Computed values

Formula  System  Functional  Remark  Result
SiHI2 adsorbed on Si-terminated Mo3Si(110) precovered with 3.7 N(CH3)2 per nm²  1.35 nm² cell  RPBE//rev-vdW-DF2  the same calculation in rev-vdW-DF2 missed its lab check on clean surfaces; the layer rearranges into a higher form than its reference, and a lower one may exist; the search may have missed a lower arrangement of the layer  ΔEf (vs. HI(g), SiH4(g), H2(g)) -0.87 eV
interstitial O near the interface of amorphous HfO2 on amorphous InGaZnO4  1.6 Å into the amorphous InGaZnO4 from interface 1, bonded to 1 In + 1 O + 1 Zn at charge 0, bonded to 1 Hf + 1 In + 1 Zn at charge -2, Fermi level at the VBM of amorphous InGaZnO4, against O2 molecules  HISS  one site in one model; includes a wider rearrangement of the stack; not converged with the cell's size; not checked against measurements  defect formation energy in charge state -2 5.19 eV
O interstitial near the Si(001) interface with Si4O5N2  in a-Si4O5N2, 0.1 Å from interface 1, bonded to 2 Si when q = 0 and to 2 Si when q = -2, EF − E_VBM(Si) = 0, O2 molecular reference  HSE06  one site in one model; not checked against measurements  defect formation energy in charge state 0 -3.87 eV
SiHI2 on C6H6-covered C54 TiSi2(111) (Si-terminated, initially 1.7 C6H6/nm²)  slab cell with a surface area of 1.82 nm²  optB88-vdW//rev-vdW-DF2  the same calculation in rev-vdW-DF2 missed its lab check on clean surfaces  ΔEf (vs. HI(g), SiH4(g), H2(g)) -2.83 eV
CHCHCCHCH adsorbed on Ir(100)  -  rev-vdW-DF2  this method missed its lab check  formation energy referenced to gas-phase CH4 and H2 3.00 eV
interstitial O in amorphous In-Zn oxide (In:Zn = 1:3)  at a site where it rests at charge 0 as a peroxide ion, with O bonded to Zn at 1.98 Å, Zn at 2.00 Å, and O bonded to Zn at 1.99 Å, In at 2.14 Å, Fermi level at the conduction band minimum, against ½O2  HSE06 (relaxed in HSE06)  a learned potential made the glass; not checked against measurements, and a related check on crystals missed; one site in one model  formation energy in charge state 0 0.80 eV
SiH3SiH2 adsorbate on the Si-terminated (011) surface of IrSi (axis setting b < a < c) precovered with 8.9 Cl atoms per nm²  slab cell with a surface area of 1.57 nm²  optB88-vdW//rev-vdW-DF2  the same calculation in rev-vdW-DF2 missed its lab check on clean surfaces  formation energy referenced to gas-phase SiH4 and H2 -1.00 eV
interstitial Si atom in the vicinity of the SiO2/Si3N4 interface  2.3 Å into the amorphous Si3N4 from interface 1, bonded to 2 N at charge +2, bonded to 1 N + 3 Si at charge -2, Fermi level at the VBM of amorphous Si3N4, against Si  r2SCAN  one site in one model; not checked against measurements  defect formation energy in charge state 0 2.52 eV
Al vacancy near the SiO2/Al0.25Ga0.75N interface, polar faces of Al0.25Ga0.75N  0.6 Å into the Al0.25Ga0.75N from interface 1, the metal face, (0001), of Al0.25Ga0.75N against SiO2, at a site bonded to 3 N + 1 O, Fermi level at the VBM of Al0.25Ga0.75N, against fcc Al  HISS  one site in one model; the defect moves or rebonds away from this site; includes a wider rearrangement of the stack; a hybrid's energy for a metal is a doubtful reference; not checked against measurements  defect formation energy in charge state +4 1.77 eV
O vacancy near the interface of HfO2/SiO2 on Si(001) (model 2)  2.8 Å into the amorphous SiO2 from interface 3, the second interface of SiO2 with HfO2, at a site bonded to 2 Si, Fermi level at the VBM of Si, against O2 molecules  HSE06  one site in one model; not checked against measurements  defect formation energy in charge state 0 5.51 eV
vacant C site near the interface of SiO2 on 4H-SiC(1-100)  2.0 Å into the 4H-SiC from interface 1, at a site bonded to 4 Si, Fermi level at the VBM of 4H-SiC, against graphite  HSE06  one site in one model; not checked against measurements  defect formation energy in charge state 0 4.67 eV; defect formation energy in charge state -1 7.57 eV; defect formation energy in charge state -2 10.45 eV
substitutional magnesium (Mg_Hf) near the interface in an amorphous HfO2-on-SiO2 stack, both layers amorphous  d = 0.2 Å from interface 2 (a-SiO2 side), 7-coordinated by O, EF = EV of a-HfO2, reservoirs hcp Mg and hcp Hf  r2SCAN  one site in one model; not checked against measurements  defect formation energy in charge state -1 6.96 eV
AlH(acac)* on Al-terminated Ni2Al3(10-11)  acac: acetylacetonate  RPBE//rev-vdW-DF2  the same calculation in rev-vdW-DF2 missed its lab check  E_f (vs. Al(s), CH4(g), H2O(g), H2(g)) 3.98 eV
CH3CHOH adsorbed on Mo(110) precovered with 8.9 Cl per nm²  1.12 nm² cell  r²SCAN+rVV10//rev-vdW-DF2  the same calculation in rev-vdW-DF2 missed its lab check on clean surfaces; the layer rearranges into a higher form than its reference, and a lower one may exist; an adsorbed state may be short-lived  ΔEf (vs. CH4(g), H2O(g), H2(g)) 3.02 eV; weakening of adsorption relative to the clean surface (positive if weaker) 1.98 eV
Al(CH3)F adsorbed on the Al(CH3)-precovered (6.9 nm⁻²), Al/Rh-terminated RhAl(110) surface  slab cell with a surface area of 1.01 nm²  r²SCAN+rVV10//rev-vdW-DF2  the same calculation in rev-vdW-DF2 missed its lab check on clean surfaces; the layer rearranges into a higher form than its reference, and a lower one may exist; an adsorbed state may be short-lived  E_f (vs. Al(s), CH4(g), HF(g), H2(g)) -1.15 eV; weakening of adsorption relative to the clean surface (positive if weaker) 1.44 eV
Ru(cyclo[CCHCHCHCHCH])(chd) adsorbed on Al/Ru-terminated RuAl(110)  chd: 1,3-cyclohexadiene  optB88-vdW//rev-vdW-DF2  the same calculation in rev-vdW-DF2 missed its lab check; an adsorbate's ring lies on the surface, and has nearly left its metal  E_f [reference phases: Ru(s), CH4(g), H2(g)] 10.90 eV
fluorine interstitial (F_i) in amorphous In-Ga oxide with In:Ga = 1:1  site where it relaxes to a fluoride ion in the -1 charge state, d(F–In) = 2.18, 2.23, 2.28 Å, EF = EC, μ_F = ½E(F2)  HSE06  a learned potential made the glass; not checked against measurements; one site in one model  formation energy in charge state -1 -2.78 eV
Zr(CH3)Cp2 adsorbed on Al-terminated D023-ZrAl3(110)  -  r²SCAN+rVV10//rev-vdW-DF2  the same calculation in rev-vdW-DF2 missed its lab check  E_f [reference phases: Zr(s), CH4(g), H2(g)] 10.29 eV
oxygen vacancy near the HfO2/GaN(0001) interface  depth 1.5 Å in a-HfO2 from interface 2 with the N face (000-1) of GaN, site with 3 Hf neighbours, EF = EV(GaN), referenced to isolated O2 molecules  HSE06  one site in one model; the defect moves or rebonds away from this site; not checked against measurements  defect formation energy in charge state 0 5.91 eV
interstitial Si near the interface of SiO2 on Si(001) (model 3)  2.3 Å into the amorphous SiO2 from interface 1, bonded to 2 O + 2 Si at charge +2, bonded to 3 Si at charge -2, Fermi level at the VBM of Si, against Si  HSE06  one site in one model; includes a wider rearrangement of the stack; the defect moves or rebonds away from this site; its depth differs with its charge; not checked against measurements  defect formation energy in charge state +2 1.74 eV; defect formation energy in charge state +1 1.87 eV
SiH2Cl adsorbed on Si-terminated MnP-type RhSi(011) (axes b < a < c) precovered with 4.4 CH2CHCH2 per nm²  1.58 nm² cell  rev-vdW-DF2  this method missed its lab check on clean surfaces; the layer rearranges into a higher form than its reference, and a lower one may exist  ΔEf (vs. SiH4(g), HCl(g), H2(g)) -1.38 eV
CH3C surface species on NiSi(010) with Ni and Si in the outermost layer (axis lengths b < a < c)  -  rev-vdW-DF2  this method missed its lab check  formation energy referenced to gas-phase CH4 and H2 1.44 eV
adsorbed O atom on the Si-terminated CoSi2(111) surface precovered with 9.9 N atoms/nm²  slab cell with a surface area of 1.12 nm²  RPBE//rev-vdW-DF2  the same calculation in rev-vdW-DF2 missed its lab check on clean surfaces; the surface itself rearranges; an adsorbed state may be short-lived; may include a further rebuilding of the surface  formation energy referenced to gas-phase H2O and H2 -0.97 eV; weakening of adsorption relative to the clean surface (positive if weaker) -1.16 eV
atomic Ru adsorbed on Ru/Si-terminated CsCl-type RuSi(110) precovered with 14.4 Si per nm²  0.97 nm² cell  RPBE//rev-vdW-DF2  the same calculation in rev-vdW-DF2 missed its lab check on clean surfaces  E_f vs. bulk Ru -0.52 eV; weakening of adsorption relative to the clean surface (positive if weaker) -2.15 eV